First-principles data

Within r2SCAN+rVV10 + harmonic transition-state theory on rescaled r2SCAN geometries and vibrations, interstitial F diffusion in VSi₂ in #180 (in the (001) plane, where transport is slowest) (remark: not checked against measurements; most of the impurity would be trapped at vacancies, so a measured diffusivity would be lower; reaching this path from the most stable site may cost more) is found to have a log10 of the diffusion coefficient in m²/s at 100 °C of -14.2, a log10 of the diffusion coefficient in m²/s at 400 °C of -10.7, a log10 of the diffusion coefficient in m²/s at 800 °C of -9.2, a diffusion E_a (local Arrhenius slope, 400 °C) of 0.57 eV and a common logarithm of the diffusion frequency factor D₀ in m²/s at 400 °C of -6.5.
Within PBEsol ΔSCF on r2SCAN+rVV10 geometries, a C atom (bonded to 2 H and 2 C; one of 4 alike) of intact adsorbed HexSH on bare Cu(111) (coverage 0.67 per nm²) (remark: its lab check passed, but had no case like this) is found to have a C 1s core-level binding energy relative to E_F (calibrated against one experimental peak) of 284.48 eV.
An ordered monolayer of the sulfonic acid C8H18O3S (R-SO3H → RSO3* + ½ H2, R = octyl) on bare Rh(111) was studied in BEEF-vdW on rev-vdW-DF2 geometries (remark: not checked against measurements; a small difference, which magnifies errors), where its reaction energy ΔE_r per molecule inserted into the monolayer (from 3.22 to 4.02 molecules/nm², negative if downhill) equals -1.1 eV and its reaction energy ΔE_r per molecule inserted into the monolayer (from 4.02 to 4.60 molecules/nm², negative if downhill) equals -0.9 eV.
Within DFT (r2SCAN), cleavage along a (0001) plane doped with V at Ru sites in Ru in #194 (V coverage 3.95 atoms nm⁻² or 1 per 4 primitive 1×1 cells, no net cell charge, cleavage through a 2.13 Å interlayer gap, V on the relaxed free surface after separation) (remark: r2SCAN probably overstates the clean faces' magnetism) is found to have a QTAIM atomic charge q(V) of 1.06 e, a d_min(V-Ru) of 2.51 Å, a height of vanadium relative to the outermost substrate atom of -0.07 Å and a local magnetic moment on V of 0.41 μ_B.